Relaxed structures from a DFT study of P on As's site at the As core of the 30° Shockley partial in GaAs (F-43m)

They can include metastable forms and reference structures, such as a clean host or a free molecule. Learned potentials proposed many of the starting structures, and made any amorphous part.

The defect in the dipole's cell (As287Ga288P, charge -2), relaxed in r2SCAN:
576
Lattice="21.4436 -19.6645 0.9696 20.3312 19.6645 -0.8532 0 0 16.0337" pbc="T T T"
As 12.492 9.401 -0.357
Ga 28.727 10.233 -0.284
As 17.193 6.128 -0.183
As 24.152 6.125 -0.151
Ga 19.512 6.939 -0.15
Ga 26.458 6.943 -0.204
As 19.488 9.393 -0.161
As 26.429 9.393 -0.207
Ga 14.825 10.211 -0.231
Ga 21.805 10.209 -0.155
As 14.851 12.673 -0.203
Ga 17.254 3.674 -0.12
Ga 24.217 3.673 -0.098
As 21.808 12.662 -0.117
Ga 17.183 13.485 -0.129
Ga 24.121 13.483 -0.143
As 24.14 15.933 -0.062
Ga 15.202 0.402 0.032
As 17.241 15.941 -0.043
Ga 19.572 16.775 -0.014
As 12.958 -0.472 0.12
Ga 26.857 -2.859 0.238
Ga 12.99 -2.93 0.275
As 29.293 -6.938 0.407
Ga 10.734 -6.299 0.449
As 31.64 -3.584 0.397
Ga 31.621 -6.068 0.498
As 10.756 -3.894 0.461
As 8.396 -7.001 0.602
Ga 6.11 -2.896 0.745
Ga 33.997 -2.806 0.864
As 6.164 -0.434 0.928
Ga 3.921 0.427 0.983
As 41.188 -0.426 1.102
Ga 38.911 0.414 1.162
As 4.227 2.874 1.224
As 34.159 -0.363 1.282
Ga 6.605 3.644 1.317
As 6.644 6.116 1.393
Ga 34.488 3.751 1.508
As 34.526 6.192 1.537
Ga 8.985 6.917 1.571
Ga 11.326 10.249 1.621
As 11.43 2.792 1.697
As 32.187 2.998 1.676
As 13.688 6.122 1.725
Ga 29.908 7 1.672
As 29.895 9.435 1.694
As 9.586 -0.635 1.764
Ga 13.74 3.66 1.803
As 27.621 6.136 1.792
Ga 16.013 6.94 1.807
As 15.998 9.399 1.787
As 22.964 9.392 1.845
Ga 18.323 10.211 1.841
Ga 25.275 10.211 1.807
As 25.271 12.659 1.841
As 18.438 2.856 1.907
As 25.38 2.856 1.911
Ga 20.745 3.672 1.918
Ga 27.676 3.681 1.851
As 20.682 6.125 1.862
Ga 22.993 6.941 1.854
As 18.336 12.667 1.877
Ga 20.657 13.487 1.897
As 23.217 -0.421 2.05
As 30.038 -0.407 1.956
Ga 18.597 0.405 2.047
Ga 25.515 0.403 2.011
As 20.699 15.941 1.981
Ga 23.015 16.776 1.965
As 16.318 -0.423 2.07
Ga 11.783 0.367 2.071
As 18.724 -16.787 2.214
Ga 21.041 -15.959 2.186
As 21.043 -3.687 2.189
Ga 16.421 -2.876 2.198
Ga 23.354 -2.873 2.193
As 21.106 -13.502 2.258
Ga 16.499 -12.668 2.313
Ga 23.43 -12.688 2.274
As 16.503 -10.219 2.334
As 23.45 -10.23 2.296
Ga 18.812 -9.406 2.292
Ga 25.778 -9.423 2.348
As 18.79 -6.954 2.272
As 25.767 -6.963 2.314
Ga 14.17 -6.168 2.333
Ga 21.101 -6.14 2.258
As 14.14 -3.721 2.28
As 28.049 -3.68 2.287
Ga 30.369 -2.82 2.323
Ga 11.889 -9.462 2.444
As 11.886 -7.036 2.449
Ga 28.092 -6.137 2.383
Ga 9.586 -3.026 2.418
Ga 32.166 0.657 2.378
As 30.448 -10.266 2.491
As 32.79 -6.936 2.538
Ga 7.246 -6.181 2.628
As 7.26 -3.744 2.696
Ga 35.131 -6.151 2.76
As 35.185 -3.693 2.846
Ga 37.541 -2.89 2.942
Ga 7.489 0.342 2.894
As 2.786 -0.425 2.965
Ga 0.519 0.418 3.029
As 37.779 -0.436 3.154
Ga 35.5 0.368 3.251
As 7.816 2.784 3.31
As 35.613 2.858 3.464
Ga 10.19 3.562 3.644
As 10.166 6.058 3.601
Ga 33.379 7 3.564
Ga 31.082 3.853 3.692
As 31.05 6.267 3.682
Ga 12.49 6.925 3.703
As 12.493 9.403 3.652
Ga 28.738 10.235 3.719
As 14.941 2.851 3.844
As 28.839 2.865 3.844
As 17.194 6.128 3.826
Ga 26.463 6.954 3.802
As 19.491 9.394 3.846
As 26.434 9.402 3.8
Ga 14.824 10.219 3.779
As 14.844 12.682 3.809
As 21.914 2.853 3.935
Ga 17.253 3.673 3.891
Ga 24.215 3.672 3.91
As 24.158 6.126 3.856
Ga 19.512 6.94 3.859
Ga 21.807 10.212 3.853
As 21.814 12.666 3.888
Ga 17.177 13.488 3.886
Ga 24.128 13.491 3.861
As 24.167 15.941 3.932
Ga 15.126 0.399 4.04
Ga 22.051 0.401 4.044
Ga 28.91 0.383 3.981
As 17.23 15.944 3.979
Ga 19.56 16.775 4.003
As 12.855 -0.439 4.128
As 19.758 -0.416 4.066
As 26.625 -0.421 4.059
As 22.182 -16.785 4.182
Ga 17.576 -15.963 4.237
Ga 24.521 -15.962 4.205
As 17.575 -3.688 4.214
As 24.529 -3.694 4.223
Ga 19.874 -2.868 4.183
As 17.639 -13.504 4.302
As 24.587 -13.504 4.279
Ga 19.951 -12.685 4.271
As 19.966 -10.227 4.295
Ga 22.283 -9.414 4.297
As 15.326 -6.96 4.338
As 22.266 -6.958 4.274
Ga 17.628 -6.139 4.276
Ga 24.586 -6.148 4.301
Ga 12.955 -2.895 4.262
Ga 26.846 -2.866 4.256
Ga 26.931 -12.714 4.359
As 13.047 -10.231 4.44
As 26.955 -10.243 4.365
Ga 15.348 -9.406 4.35
As 29.297 -6.939 4.413
Ga 10.715 -6.199 4.441
As 10.693 -3.771 4.445
As 31.656 -3.584 4.402
Ga 29.286 -9.416 4.469
Ga 31.626 -6.069 4.504
As 8.401 -6.991 4.605
Ga 6.144 -2.869 4.737
Ga 34.036 -2.845 4.858
As 6.267 -0.421 4.904
Ga 3.999 0.405 4.949
Ga 32.251 0.653 4.862
As 41.146 -0.424 5.14
Ga 38.862 0.412 5.21
As 4.244 2.862 5.223
As 34.372 -0.43 5.28
Ga 6.626 3.611 5.32
As 6.656 6.095 5.394
Ga 34.508 3.758 5.488
As 34.534 6.198 5.547
As 32.225 2.979 5.64
Ga 8.992 6.909 5.571
Ga 11.326 10.25 5.629
As 9.436 -0.578 5.679
As 11.421 2.78 5.717
As 13.686 6.12 5.733
Ga 29.903 7.018 5.712
As 29.891 9.453 5.716
Ga 13.724 3.655 5.813
Ga 27.668 3.689 5.83
As 27.617 6.145 5.801
Ga 16.01 6.94 5.814
As 16 9.399 5.793
Ga 18.325 10.21 5.848
Ga 25.275 10.216 5.815
As 25.272 12.663 5.848
As 30.239 -0.35 5.95
As 18.434 2.857 5.917
As 25.373 2.858 5.921
Ga 20.742 3.671 5.928
As 20.682 6.125 5.87
Ga 22.993 6.941 5.86
As 22.965 9.393 5.853
As 18.343 12.666 5.883
Ga 20.664 13.488 5.902
Ga 18.576 0.406 6.05
Ga 25.477 0.404 6.048
As 20.716 15.942 5.982
Ga 23.036 16.779 5.961
As 16.287 -0.415 6.068
As 23.188 -0.423 6.077
Ga 11.605 0.326 6.111
As 18.714 -16.788 6.226
Ga 21.034 -15.96 6.198
As 21.036 -3.687 6.205
Ga 16.396 -2.867 6.205
Ga 23.346 -2.874 6.206
As 21.104 -13.503 6.268
Ga 16.504 -12.662 6.322
Ga 23.429 -12.685 6.283
As 16.503 -10.214 6.348
As 23.453 -10.226 6.304
Ga 18.811 -9.402 6.304
As 18.785 -6.951 6.287
As 25.777 -6.955 6.319
Ga 14.154 -6.141 6.34
Ga 21.096 -6.139 6.271
As 14.107 -3.693 6.28
As 28.073 -3.661 6.291
Ga 30.398 -2.784 6.321
Ga 25.783 -9.418 6.353
As 11.861 -6.986 6.444
Ga 28.104 -6.125 6.389
As 30.451 -10.271 6.497
Ga 11.877 -9.422 6.451
As 32.787 -6.936 6.549
Ga 9.54 -2.86 6.454
Ga 7.244 -6.166 6.63
As 7.258 -3.734 6.703
Ga 35.127 -6.149 6.78
As 35.172 -3.689 6.883
As 2.837 -0.422 6.943
Ga 37.524 -2.879 6.964
Ga 7.608 0.319 6.991
Ga 0.565 0.416 7.018
As 37.701 -0.418 7.211
Ga 35.408 0.445 7.339
As 7.809 2.791 7.342
As 35.598 2.903 7.483
Ga 10.17 3.578 7.643
As 10.168 6.069 7.611
Ga 33.371 7.005 7.571
Ga 31.083 3.736 7.677
As 31.069 6.188 7.679
Ga 12.49 6.93 7.71
As 12.496 9.406 7.66
Ga 28.728 10.258 7.728
As 28.811 2.889 7.841
As 17.191 6.129 7.834
Ga 26.458 6.951 7.813
As 26.432 9.403 7.809
Ga 14.828 10.215 7.786
As 14.855 12.677 7.815
Ga 28.995 0.443 7.913
As 14.932 2.851 7.853
As 21.91 2.853 7.946
Ga 17.242 3.673 7.9
Ga 24.214 3.675 7.92
As 24.153 6.128 7.867
Ga 19.51 6.94 7.867
As 19.49 9.395 7.856
Ga 21.807 10.214 7.862
As 21.815 12.667 7.897
Ga 17.187 13.488 7.889
Ga 24.128 13.494 7.867
As 24.165 15.944 7.943
As 26.696 -0.409 8.034
As 17.25 15.943 7.976
Ga 19.584 16.775 8.006
As 12.828 -0.425 8.137
As 19.718 -0.415 8.084
Ga 15.099 0.398 8.051
Ga 22.018 0.399 8.064
As 22.194 -16.787 8.183
Ga 24.532 -15.965 8.198
As 17.552 -3.681 8.224
As 24.54 -3.688 8.227
Ga 19.855 -2.867 8.194
Ga 17.58 -15.959 8.252
As 17.64 -13.501 8.312
As 24.593 -13.506 8.282
Ga 19.954 -12.684 8.281
As 19.971 -10.227 8.303
Ga 22.288 -9.412 8.305
As 22.272 -6.956 8.28
As 15.306 -6.949 8.347
Ga 17.612 -6.133 8.287
Ga 24.593 -6.144 8.306
Ga 12.93 -2.873 8.278
Ga 26.858 -2.858 8.255
Ga 26.936 -12.715 8.352
As 13.028 -10.212 8.45
As 26.956 -10.244 8.367
Ga 15.336 -9.398 8.359
As 29.294 -6.941 8.422
As 10.664 -3.734 8.449
As 31.641 -3.586 8.414
Ga 29.287 -9.419 8.473
Ga 10.702 -6.159 8.451
Ga 31.622 -6.07 8.515
As 8.395 -6.974 8.611
Ga 6.142 -2.871 8.743
Ga 33.997 -2.807 8.882
As 6.258 -0.416 8.927
Ga 3.995 0.412 8.959
As 41.21 -0.426 9.137
Ga 38.928 0.411 9.19
As 4.239 2.869 9.229
As 34.158 -0.364 9.3
Ga 6.611 3.649 9.312
As 6.649 6.121 9.402
Ga 34.488 3.751 9.524
As 34.527 6.192 9.552
Ga 8.991 6.916 9.578
Ga 11.328 10.25 9.638
As 11.411 2.788 9.721
As 32.188 2.999 9.692
As 13.684 6.122 9.742
Ga 29.908 7.014 9.688
As 29.89 9.453 9.708
As 9.427 -0.555 9.789
Ga 13.714 3.658 9.819
As 27.623 6.144 9.808
Ga 16.008 6.94 9.823
As 16 9.4 9.804
Ga 25.273 10.215 9.823
As 18.422 2.854 9.926
As 25.381 2.859 9.927
Ga 20.734 3.668 9.937
Ga 27.677 3.687 9.867
As 20.677 6.122 9.88
Ga 22.989 6.94 9.871
As 22.963 9.392 9.862
Ga 18.325 10.214 9.857
As 18.344 12.671 9.895
As 25.269 12.662 9.856
Ga 20.667 13.492 9.913
As 30.039 -0.408 9.971
Ga 25.516 0.405 10.026
As 20.721 15.947 9.998
Ga 23.046 16.782 9.976
As 16.229 -0.412 10.105
As 23.217 -0.421 10.063
Ga 11.599 0.341 10.133
Ga 18.534 0.402 10.073
As 18.731 -16.789 10.231
Ga 21.048 -15.963 10.201
As 21.041 -3.687 10.204
Ga 16.376 -2.862 10.221
Ga 23.352 -2.873 10.208
As 21.111 -13.506 10.274
Ga 16.5 -12.666 10.329
Ga 23.435 -12.691 10.288
As 16.503 -10.217 10.348
As 23.454 -10.232 10.312
Ga 18.812 -9.405 10.307
As 18.789 -6.953 10.286
As 25.77 -6.965 10.327
Ga 21.1 -6.14 10.274
As 14.081 -3.681 10.298
As 28.05 -3.681 10.302
Ga 30.37 -2.821 10.339
Ga 25.781 -9.425 10.358
Ga 14.138 -6.129 10.355
Ga 28.094 -6.139 10.398
Ga 32.165 0.658 10.394
As 30.451 -10.266 10.506
Ga 11.864 -9.387 10.466
As 11.832 -6.937 10.475
Ga 9.526 -2.846 10.474
As 32.792 -6.936 10.556
Ga 7.24 -6.173 10.639
As 7.258 -3.743 10.707
Ga 35.133 -6.151 10.777
As 35.188 -3.692 10.864
Ga 37.546 -2.891 10.959
As 2.876 -0.418 10.985
Ga 7.566 0.374 10.963
Ga 0.583 0.413 11.053
As 37.781 -0.438 11.173
Ga 35.501 0.366 11.267
As 7.779 2.826 11.34
As 35.616 2.855 11.477
Ga 10.149 3.575 11.638
As 10.162 6.067 11.623
Ga 33.376 7.008 11.568
Ga 31.082 3.855 11.706
As 31.049 6.27 11.695
Ga 12.487 6.924 11.72
As 12.493 9.403 11.671
Ga 28.738 10.24 11.738
As 17.185 6.121 11.844
Ga 26.464 6.957 11.818
As 26.433 9.406 11.816
Ga 14.824 10.218 11.796
As 14.847 12.682 11.826
As 14.916 2.843 11.863
As 21.913 2.853 11.949
As 28.84 2.866 11.858
Ga 17.236 3.664 11.912
Ga 24.215 3.673 11.925
As 24.159 6.127 11.872
Ga 19.506 6.936 11.877
As 19.489 9.392 11.863
Ga 21.807 10.212 11.871
As 21.818 12.667 11.907
Ga 17.18 13.489 11.902
Ga 24.134 13.493 11.879
Ga 28.91 0.384 11.995
As 17.237 15.945 11.995
As 24.178 15.947 11.959
Ga 19.57 16.776 12.016
As 19.751 -0.418 12.065
As 26.627 -0.422 12.072
Ga 15.027 0.394 12.106
Ga 22.047 0.4 12.052
As 22.195 -16.787 12.197
Ga 24.532 -15.967 12.208
As 17.566 -3.688 12.217
As 24.532 -3.696 12.236
Ga 19.867 -2.87 12.194
As 12.712 -0.431 12.223
Ga 17.58 -15.965 12.251
As 17.642 -13.506 12.315
As 24.593 -13.507 12.295
Ga 19.955 -12.687 12.285
As 19.969 -10.23 12.308
Ga 22.287 -9.415 12.311
As 15.32 -6.956 12.339
As 22.268 -6.96 12.287
Ga 24.589 -6.151 12.315
Ga 17.624 -6.138 12.287
Ga 12.917 -2.872 12.312
Ga 26.847 -2.867 12.27
Ga 26.931 -12.704 12.364
As 13.041 -10.219 12.434
As 26.955 -10.236 12.379
Ga 15.346 -9.402 12.359
As 29.298 -6.937 12.43
As 31.656 -3.584 12.418
Ga 29.288 -9.414 12.483
Ga 10.67 -6.108 12.503
Ga 31.627 -6.068 12.52
As 10.616 -3.644 12.526
As 8.388 -6.983 12.625
Ga 6.168 -2.899 12.755
Ga 34.035 -2.845 12.874
As 6.371 -0.441 12.945
Ga 32.248 0.654 12.877
Ga 4.075 0.411 12.999
As 41.164 -0.423 13.146
Ga 38.874 0.413 13.22
As 4.249 2.872 13.242
As 34.367 -0.43 13.295
Ga 6.606 3.67 13.326
As 6.647 6.134 13.415
Ga 34.509 3.756 13.497
As 34.534 6.196 13.549
Ga 8.989 6.923 13.587
Ga 11.327 10.252 13.646
As 11.361 2.753 13.743
As 32.225 2.979 13.654
Ga 29.903 7.013 13.727
As 29.891 9.446 13.731
Ga 13.699 3.621 13.833
Ga 27.668 3.687 13.845
As 13.667 6.095 13.754
As 27.617 6.142 13.816
Ga 15.997 6.924 13.832
As 15.993 9.387 13.81
Ga 25.274 10.21 13.834
As 18.436 2.854 13.93
As 25.374 2.857 13.935
Ga 20.744 3.67 13.943
As 20.681 6.123 13.886
Ga 22.993 6.939 13.876
As 22.964 9.392 13.87
Ga 18.32 10.203 13.864
As 18.34 12.661 13.9
As 25.267 12.659 13.872
Ga 20.662 13.485 13.919
As 30.237 -0.35 13.965
As 20.714 15.941 14
Ga 23.034 16.778 13.981
As 16.307 -0.426 14.065
As 23.193 -0.425 14.082
Ga 18.591 0.403 14.053
Ga 25.48 0.402 14.06
As 18.719 -16.787 14.242
Ga 21.041 -15.962 14.211
As 21.04 -3.69 14.212
Ga 16.406 -2.878 14.218
Ga 23.349 -2.876 14.218
As 21.107 -13.504 14.283
Ga 16.506 -12.665 14.332
Ga 23.431 -12.687 14.297
As 23.454 -10.228 14.32
Ga 18.814 -9.406 14.315
As 18.789 -6.955 14.293
As 25.777 -6.955 14.336
Ga 21.1 -6.142 14.282
As 14.119 -3.713 14.285
As 28.073 -3.661 14.307
Ga 30.398 -2.783 14.337
Ga 11.546 0.33 14.304
As 16.505 -10.217 14.353
Ga 25.782 -9.417 14.37
As 11.868 -7.005 14.437
Ga 14.162 -6.16 14.352
Ga 28.104 -6.124 14.405
As 30.45 -10.262 14.516
Ga 11.879 -9.439 14.45
As 32.788 -6.934 14.566
Ga 7.243 -6.192 14.657
As 7.237 -3.754 14.75
Ga 9.529 -2.939 14.656
Ga 35.128 -6.148 14.796
As 35.171 -3.688 14.898
Ga 37.523 -2.878 14.977
As 2.849 -0.42 14.96
Ga 0.57 0.417 15.028
Ga 7.418 0.372 15.039
As 37.697 -0.416 15.215
P 9.526 -0.636 15.345
Ga 35.404 0.448 15.35
As 7.769 2.818 15.346
As 35.596 2.906 15.497
As 10.155 6.073 15.633
Ga 33.376 6.985 15.576
Ga 10.15 3.587 15.668
Ga 31.082 3.731 15.693
As 31.07 6.181 15.694
Ga 12.486 6.923 15.729
Ga 28.994 0.441 15.93
As 14.943 2.844 15.867
As 28.81 2.886 15.857
As 26.694 -0.41 16.05
As 21.915 2.851 15.96
As 19.744 -0.419 16.083
Ga 22.036 0.398 16.072
As 22.191 -16.786 16.203
Ga 24.528 -15.964 16.22
As 17.573 -3.693 16.229
As 24.539 -3.688 16.243
Ga 19.871 -2.871 16.204
Ga 17.578 -15.957 16.266
As 17.638 -13.5 16.326
As 24.59 -13.505 16.301
Ga 19.952 -12.684 16.295
As 19.969 -10.227 16.318
Ga 22.287 -9.412 16.32
As 22.271 -6.956 16.296
Ga 17.626 -6.144 16.297
Ga 24.592 -6.145 16.323
Ga 26.929 -12.706 16.38
As 13.038 -10.238 16.445
As 26.953 -10.238 16.391
Ga 15.344 -9.416 16.369
As 15.323 -6.969 16.352
Ga 29.285 -9.415 16.493
